Simulation summary

## SrCu2Al [R-3m]
DFT (r2SCAN) results
net magnetic moment: 0.00 μB per atom

## NdRu2Ir2B4 [P-4]
r2SCAN+rVV10 results
remark: 4f moments left out
net magnetic moment: 0.00 μB per atom

## SrPtAl2Si [I4mm]
DFT (r2SCAN) results
net magnetic moment: 0.00 μB per atom

## HfSrCs2O4 [C2221]
DFT (r2SCAN) results
net magnetic moment: 0.00 μB per atom

## HgO2 [Pbca]
r2SCAN+D4 results
net magnetic moment: 0.00 μB per atom

## ThB2 [P6/mmm]
DFT-PBEsol results
net magnetic moment: 0.00 μB per atom

## InZn2N2F [I-4m2]
r2SCAN+rVV10 results
net magnetic moment: 0.00 μB per atom

## ordered Hg0.5Cd0.5Br2 [I-4]
HSE06+D3 results
net magnetic moment: 0.00 μB per atom

## InPb3Se3Cl [R3m]
r2SCAN+rVV10 results
net magnetic moment: 0.00 μB per atom

## rock-salt silver monoxide
r2SCAN+rVV10 results
net magnetic moment: 0.00 μB per atom

## Al4O9B2 [Cmc21]
DFT (r2SCAN) results
net magnetic moment: 0.00 μB per atom

## NiLiAs [Pnma]
DFT (r2SCAN) results
net magnetic moment: 0.00 μB per atom